Calculated properties

[ωB97M-V/SMD//B3LYP-D4 with no outer waters] [In(C6H6O7)(H2O)4]⁺ cation in water, pentagonal bipyramidal, singlet, ligand bound by 1 alcohol OH and 2 carboxyl O, protonated at carboxyl O and coordinated alcohol O; ligand, in any protonation state: citrate: HOMO energy = -10.176 eV, LUMO energy (may be a diffuse state) = 0.061 eV, continuum solvation energy = -603.6 kJ/mol, dipole moment (about the center of mass) = 32.37 D
[ωB97M-V/SMD//B3LYP-D4 with no outer waters] [Cd(OH)3(H2O)]⁻(aq), distorted tetrahedral, singlet: HOMO energy = -9.732 eV, LUMO energy (may be a diffuse state) = 0.625 eV, continuum solvation energy = -354.4 kJ/mol, dipole moment (about the center of mass) = 8.22 D
[ωB97M-V/SMD//B3LYP-D4 with no outer waters] [Mn(C5H7O2)(H2O)4]⁺ cation in water, octahedral, sextet, ligand bound by 2 carbonyl O; ligand, in any protonation state: acetylacetonate: HOMO energy = -8.672 eV, LUMO energy (may be a diffuse state) = 0.480 eV, continuum solvation energy = -288.0 kJ/mol, dipole moment (about the center of mass) = 8.78 D
[ωB97M-V/SMD//B3LYP-D4 with no outer waters] [Zn(C2H7NO)(OH)(H2O)]⁺ cation in water, distorted tetrahedral, singlet, ligand bound by 1 alcohol OH and 1 amine N, protonated at coordinated alcohol O; ligand, in any protonation state: ethanolamine: HOMO energy = -10.461 eV, LUMO energy (may be a diffuse state) = 0.492 eV, continuum solvation energy = -332.7 kJ/mol, dipole moment (about the center of mass) = 8.59 D
[ωB97M-V/SMD//B3LYP-D4 with no outer waters] [Ni(CH2N5)(OH)(H2O)4] dissolved in water, octahedral, triplet, ligand bound by 1 ring N; ligand, in any protonation state: 5-aminotetrazolate: HOMO energy = -8.666 eV, LUMO energy (may be a diffuse state) = 0.645 eV, continuum solvation energy = -161.0 kJ/mol, dipole moment = 4.81 D
[ωB97M-V/SMD//B3LYP-D4 with no outer waters] aqueous C5H8NO2⁻, singlet; ligand, in any protonation state: L-prolinate: HOMO energy = -8.525 eV, LUMO energy (may be a diffuse state) = 1.207 eV, continuum solvation energy = -295.2 kJ/mol, dipole moment (about the center of mass) = 11.22 D
[ωB97M-V/SMD//B3LYP-D4 with no outer waters] [As(OH)3] dissolved in water, trig. pyramidal, 2S + 1 = 1: HOMO energy = -9.867 eV, LUMO energy (may be a diffuse state) = 1.275 eV, continuum solvation energy = -93.2 kJ/mol, dipole moment = 6.51 D
[ωB97M-V/SMD//B3LYP-D4 with no outer waters] [As(HPO4)(OH)2]⁻(aq), trigonal pyramidal, singlet, ligand bound by 1 phosphoryl O, protonated at phosphoryl O; ligand, in any protonation state: phosphate: HOMO energy = -10.176 eV, LUMO energy (may be a diffuse state) = 1.068 eV, continuum solvation energy = -320.7 kJ/mol, dipole moment (about the center of mass) = 15.01 D
[ωB97M-V/SMD//B3LYP-D4 with no outer waters] [MoO2(C2O4)(H2O)2] dissolved in water, distorted octahedral, singlet, ligand bound by 2 carboxyl O; ligand, in any protonation state: oxalate: HOMO energy = -10.414 eV, LUMO energy (may be a diffuse state) = -0.909 eV, continuum solvation energy = -206.9 kJ/mol, dipole moment = 17.68 D
[ωB97M-V/SMD//B3LYP-D4 with no outer waters] [Ru(HO2)(OH)(H2O)4]²⁺ dissolved in water, octahedral, triplet, ligand bound by 1 O, protonated at O; ligand, in any protonation state: peroxide: HOMO energy = -10.333 eV, LUMO energy (may be a diffuse state) = -2.096 eV, continuum solvation energy = -974.3 kJ/mol, dipole moment (about the center of mass) = 7.85 D
[ωB97M-V/SMD//B3LYP-D4 with no outer waters] [AlCl(H2O)5]²⁺ dissolved in water, octahedral, spin multiplicity 1: HOMO energy = -10.682 eV, LUMO energy (may be a diffuse state) = 0.241 eV, continuum solvation energy = -989.3 kJ/mol, dipole moment (about the center of mass) = 12.02 D
[ωB97M-V/SMD//B3LYP-D4 with no outer waters] [Hg(C2H5NO2)(OH)]⁺ cation in water, distorted T-shaped, singlet, ligand bound by 1 amine N and 1 carboxyl O, protonated at carboxyl O; ligand, in any protonation state: glycinate: HOMO energy = -11.094 eV, LUMO energy (may be a diffuse state) = 0.189 eV, continuum solvation energy = -341.2 kJ/mol, dipole moment (about the center of mass) = 11.24 D
[ωB97M-V/SMD//B3LYP-D4 with no outer waters] [BiF2(H2O)5]⁺ cation in water, distorted pentagonal bipyramidal, singlet: HOMO energy = -10.768 eV, LUMO energy (may be a diffuse state) = 0.582 eV, continuum solvation energy = -405.8 kJ/mol, dipole moment (about the center of mass) = 13.57 D
[ωB97M-V/SMD//B3LYP-D4 with no outer waters] [Sc(C2H5O7P2)(OH)(H2O)3]⁻(aq), distorted octahedral, singlet, ligand bound by 2 phosphoryl O, protonated at alcohol O and phosphoryl O; ligand, in any protonation state: 1-hydroxyethane-1,1-diphosphonate: HOMO energy = -9.463 eV, LUMO energy (may be a diffuse state) = 0.536 eV, continuum solvation energy = -515.3 kJ/mol, dipole moment (about the center of mass) = 24.06 D
[ωB97M-V/SMD//B3LYP-D4 with no outer waters] [Ca(C2H3O2)(H2O)6]⁺ cation in water, dodecahedral, singlet, ligand bound by 2 carboxyl O; ligand, in any protonation state: acetate: HOMO energy = -10.126 eV, LUMO energy (may be a diffuse state) = 0.390 eV, continuum solvation energy = -371.9 kJ/mol, dipole moment (about the center of mass) = 15.82 D
[ωB97M-V/SMD//B3LYP-D4 with no outer waters] [Cu(C2F3O2)(H2O)3] dissolved in water, distorted tetrahedral, singlet, ligand bound by 1 carboxyl O; ligand, in any protonation state: trifluoroacetate: HOMO energy = -8.280 eV, LUMO energy (may be a diffuse state) = 0.523 eV, continuum solvation energy = -103.8 kJ/mol, dipole moment = 11.56 D
[ωB97M-V/SMD//B3LYP-D4 with no outer waters] hydrated C6H10NO6⁺ ion in solution, singlet, protonated at amine N and carboxyl O ×3; ligand, in any protonation state: nitrilotriacetate: HOMO energy = -11.356 eV, LUMO energy (may be a diffuse state) = 0.717 eV, continuum solvation energy = -314.2 kJ/mol, dipole moment (about the center of mass) = 7.92 D
[ωB97M-V/SMD//B3LYP-D4 with no outer waters] [Hg(NH3)5]²⁺ dissolved in water, triangular bipyramid, multiplicity 1: HOMO energy = -9.515 eV, LUMO energy (may be a diffuse state) = 0.325 eV, continuum solvation energy = -763.7 kJ/mol, dipole moment (about the center of mass) = 0.04 D
[ωB97M-V/SMD//B3LYP-D4 with no outer waters] [Au(C2H3O2)(H2O)] dissolved in water, linear, singlet, ligand bound by 1 carboxyl O; ligand, in any protonation state: acetate: HOMO energy = -9.618 eV, LUMO energy (may be a diffuse state) = 0.650 eV, continuum solvation energy = -101.1 kJ/mol, dipole moment = 9.96 D
[ωB97M-V/SMD//B3LYP-D4 with no outer waters] [Ir(NH3)5(H2O)]⁴⁺ ion in water, S = 1/2 state in an octahedral environment: HOMO energy = -12.566 eV, LUMO energy (may be a diffuse state) = -4.181 eV, continuum solvation energy = -3263.0 kJ/mol, dipole moment (about the center of mass) = 0.24 D
[ωB97M-V/SMD//B3LYP-D4 with no outer waters] [Ba(NH3)(OH)(H2O)6]⁺ cation in water, distorted square antiprismatic, singlet: HOMO energy = -10.034 eV, LUMO energy (may be a diffuse state) = 0.284 eV, continuum solvation energy = -317.8 kJ/mol, dipole moment (about the center of mass) = 9.39 D
[ωB97M-V/SMD//B3LYP-D4 with no outer waters] water-solvated C3H7NO2, singlet, protonated at amine N; ligand, in any protonation state: β-alaninate: HOMO energy = -9.791 eV, LUMO energy (may be a diffuse state) = 1.087 eV, continuum solvation energy = -177.6 kJ/mol, dipole moment = 16.39 D
[ωB97M-V/SMD//B3LYP-D4 with no outer waters] aqueous [Zn(C3H6NO2)(H2O)4]⁺, octahedral, singlet, ligand bound by 1 amine N and 1 carboxyl O; ligand, in any protonation state: L-alaninate: HOMO energy = -9.900 eV, LUMO energy (may be a diffuse state) = 0.425 eV, continuum solvation energy = -423.0 kJ/mol, dipole moment (about the center of mass) = 19.79 D
[ωB97M-V/SMD//B3LYP-D4 with no outer waters] aqueous [AsOCl(OH)]⁻, trigonal pyramidal, singlet: HOMO energy = -8.952 eV, LUMO energy (may be a diffuse state) = 1.105 eV, continuum solvation energy = -263.3 kJ/mol, dipole moment (about the center of mass) = 4.07 D